First-principles data

| formula | symmetry | case | method | remark | ¹⁴N HFC principal value Aii (lowest in magnitude) [MHz] | ¹⁴N HFC principal value Aii (second largest in magnitude) [MHz] | largest-magnitude principal value of the ¹⁴N hyperfine tensor [MHz] | core polarisation term of the ¹⁴N isotropic HFCC [MHz] |
|---|---|---|---|---|---|---|---|---|
| wurtzite AlN | P63mc | Mo on Al's site, charge 0, spin 1/2, about Cs symmetry, nucleus: N with 3 Al at 1.87 Å and 1 Mo at 2.22 Å, 2.22 Å from the atom with the most spin | HSE | the ground state is unsure | 0.16 | -3.47 | -3.88 | -0.29 |
| BN (boron nitride) | F-43m | Co_B, charge +1, spin 1/2, about Cs symmetry, nucleus: N with 3 B at 1.52 to 1.57 Å and 1 Co at 1.74 Å, 1.74 Å from the atom with the most spin | HSE | - | 1.15 | 2.63 | 22.2 | -5.06 |
| beta-silicon nitride | - | Pd_Si, charge -3, spin 1/2, about C1 symmetry, nucleus: N with 3 Si at 1.68 to 2.12 Å and 1 Pd at 2.06 Å, 2.06 Å from the atom with the most spin | HSE | - | -0.89 | -1.36 | 5.23 | -1.11 |
| wurtzite GaN | P63mc | Be on Ga's site next to Mn on Ga's site, charge +1, spin 1, about Cs symmetry, nucleus: N with 1 Mn at 1.83 Å and 3 Ga at 2.02 to 2.04 Å, 1.83 Å from the atom with the most spin, mean of 2 alike | HSE | - | -0.20 | -1.68 | -8.10 | 2.05 |